Calculated properties

monoclinic Hf5N6Ta in C2/m / DFT-r2SCAN / plasma energy ħω_p 6.95 eV / vF,rms 8.19 ×10⁵ m/s / figure of merit ρ0λ 8.94 ×10⁻¹⁶ Ω m² / smallest intraband plasma frequency 6.73 eV / maximum plasma frequency 7.32 eV / resistivity × MFP along the best axis 8.38 ×10⁻¹⁶ Ω m²
orthorhombic PdRb2S2 in Immm / r2SCAN+rVV10 shifted to the HSE06 gap / static refractive index n(0) 2.25 / high-frequency dielectric constant 5.08 / index of refraction n for 589 nm light 2.42 / Δn (long-wavelength limit) 0.597 / optical anisotropy Δn (589 nm) 0.806 / direct absorption onset at α = 1 μm⁻¹ 2.92 eV
trigonal AlIrO6Rh in P-31c / DFT-r2SCAN / computed band gap including spin-orbit coupling 0.00 eV
CaPdGa in P-62m / DFT-r2SCAN / electronic density of states at the Fermi level N(EF) 0.60 per eV per atom
orthorhombic CaO11P4 in Cmce / DFT-r2SCAN / shortest P–O distance 1.45 angstrom / shortest Ca–O distance 2.28 angstrom
monoclinic Cu2Zn5 in C2/c / DFT-r2SCAN / width of the hyperbolic frequency range 0.00 eV / average interband contribution to Im(ε) in the 800–2500 nm range 9.3
AgNi2Te3 in P-3m1 / DFT-r2SCAN / EFG tensor eigenvalue Vzz for Ag -2.40 ×10²¹ V/m² / η of the EFG at Ag 0.00 / EFG tensor eigenvalue Vzz for Te 14.3 ×10²¹ V/m² / η of the EFG at Te 0.82
trigonal Ba3CaO9Os2 in P-3m1 / DFT-r2SCAN / shortest Os–O distance 1.91 angstrom / shortest Ca–O distance 2.25 angstrom / shortest Ba–O distance 2.88 angstrom